sphalerite (zinc monosulfide), As_Zn defect, 1 in 27 by PBEsol+U (remark: doubtful: the moment doesn't fit the electron count, so bands are partly filled on this k-mesh) => total spin magnetic moment of the cell 0.721 Bohr magnetons, largest atomic spin magnetic moment 0.190 Bohr magnetons
orthorhombic Cs4Au2AsBi (Amm2), Sn_Bi defect, 1 in 4 by r²SCAN => total spin magnetic moment of the cell 1 Bohr magnetons, largest atomic spin magnetic moment 0.193 Bohr magnetons
rhombohedral magnesium gallium aluminum oxide Mg2GaAl3O8 (R3m), P_O defect (next to 3 Al and 1 Mg), 1 in 32 by r2SCAN+rVV10 => total spin magnetic moment of the cell 1 Bohr magnetons, largest atomic spin magnetic moment 0.430 Bohr magnetons
monoclinic MgO8Cl2 (P2_1/c), Se_Cl defect, 1 in 8 by GGA-PBEsol (remark: doubtful: the cell isn't fully relaxed) => total spin magnetic moment of the cell 1 Bohr magnetons, largest atomic spin magnetic moment 0.453 Bohr magnetons
triclinic S4O15I2 (P1), Se_I defect (site 1 of 2), 16.7% Se by r2SCAN+rVV10 => total spin magnetic moment of the cell 1 Bohr magnetons
cubic boron nitride (BN) (F-43m), Hg_B defect, 1 in 27 by SCAN+rVV10 => total spin magnetic moment of the cell 1 Bohr magnetons, largest atomic spin magnetic moment 0.166 Bohr magnetons
AgNCO (R3m), neutral N vacancy, 32-atom cell by r²SCAN => total spin magnetic moment of the cell 0.993 Bohr magnetons, largest atomic spin magnetic moment 0.190 Bohr magnetons
BaAl2O4 (P6322), Zn substituting for Al, 1 in 12 by GAM => total spin magnetic moment of the cell 1 Bohr magnetons, largest atomic spin magnetic moment 0.143 Bohr magnetons
orthorhombic Ba-Ni-Ga compound BaNiGa2 (Cmcm), Fe_Ni defect, 1 in 8 by GGA-PBEsol (remark: doubtful) => total spin magnetic moment of the cell 1.625 Bohr magnetons
LiYW2O8 (P2/c), Hg substituting for Li, 1 in 4 by r²SCAN => total spin magnetic moment of the cell 1 Bohr magnetons, largest atomic spin magnetic moment 0.214 Bohr magnetons
cubic barium zirconium oxide (Pm-3m), Gd_Ba defect, 25% Gd by GGA-PBEsol (remark: doubtful) => total spin magnetic moment of the cell 6.6 Bohr magnetons, largest atomic spin magnetic moment 6.676 Bohr magnetons
orthorhombic copper manganese vanadium oxide CuMnVO4 (Cmcm), Sn_V defect, 1 in 4 by r²SCAN (remark: not the ground state) => total spin magnetic moment of the cell 19 Bohr magnetons, largest atomic spin magnetic moment 4.424 Bohr magnetons
monoclinic sodium orthothioborate (Na3BS3) (C2/c), neutral F_i defect, 28-atom cell by r²SCAN (remark: doubtful) => total spin magnetic moment of the cell 0.470 Bohr magnetons, largest atomic spin magnetic moment 0.163 Bohr magnetons
MnGaGe (P4/nmm), Ni substituting for Ga, 1 in 8 by r²SCAN (remark: doubtful) => total spin magnetic moment of the cell 17.85 Bohr magnetons
tetragonal Mn-Pt compound MnPt7 (I4/mmm), neutral O_i defect, 32-atom cell by GGA-PBEsol (remark: doubtful) => total spin magnetic moment of the cell 0.577 Bohr magnetons
monoclinic As2SSe2 (C2/m), I_Se defect (3-fold site), 1 in 12 by r2SCAN+rVV10 => total spin magnetic moment of the cell 1 Bohr magnetons, largest atomic spin magnetic moment 0.166 Bohr magnetons
orthorhombic ordered Zr0.75Ti0.25O2 (Cmmm), Bi_Zr defect (site 1 of 2), 1 in 6 by r2SCAN+D3(BJ)-ATM (remark: doubtful) => total spin magnetic moment of the cell 0.500 Bohr magnetons, largest atomic spin magnetic moment 0.081 Bohr magnetons
trigonal Zn3SSe2 (P3m1), neutral V_Zn defect (site 4 of 6), 36-atom cell by r²SCAN (remark: doubtful) => total spin magnetic moment of the cell 0.285 Bohr magnetons, largest atomic spin magnetic moment 0.045 Bohr magnetons
In3Al3PAs5 (R3), neutral In vacancy, 24-atom cell by r2SCAN+D3(BJ) (remark: doubtful) => total spin magnetic moment of the cell 1 Bohr magnetons
bixbyite lanthanum sesquioxide, Gd_La defect (site 1 of 2), 1 in 16 by GGA-PBEsol => total spin magnetic moment of the cell 7 Bohr magnetons, largest atomic spin magnetic moment 6.768 Bohr magnetons
K4H3F (Pm-3m), neutral H vacancy, 32-atom cell by r²SCAN => total spin magnetic moment of the cell 1 Bohr magnetons, largest atomic spin magnetic moment 0.016 Bohr magnetons
Tl2AlF5 (Cmcm), Hg substituting for Tl, 1 in 8 by r²SCAN => total spin magnetic moment of the cell 1 Bohr magnetons, largest atomic spin magnetic moment 0.432 Bohr magnetons
trigonal zirconium ruthenium iodide ZrRuI6 (P31m), neutral Zr_I defect (site 2 of 2), 24-atom cell by vdW-DF-cx (remark: doubtful: the cell isn't fully relaxed) => total spin magnetic moment of the cell 0.994 Bohr magnetons, largest atomic spin magnetic moment 0.217 Bohr magnetons
trigonal W3MoSe3Te5 (P3m1), vanadium dopant on a tungsten site (next to 6 Se), 1 in 9 by r2SCAN0 (remark: doubtful) => total spin magnetic moment of the cell 1 Bohr magnetons, largest atomic spin magnetic moment 1.759 Bohr magnetons